Calculated properties

Calculations on Cs₂TiF₂I₄ [#12] (on the lattice of Cs2TiF2Br4) with HSEsol yield a theoretical energy band gap of 1.4 eV. With HSE, we obtain for Li₄PtO₄ [#87] (remark: doubtful: it relaxed to a cell whose proportions differ from the given one's by over 8%) an elastic constant C33 of 123.7 GPa, an elastic constant C44 of 34.03 GPa and a VRH Poisson's ratio of 0.293.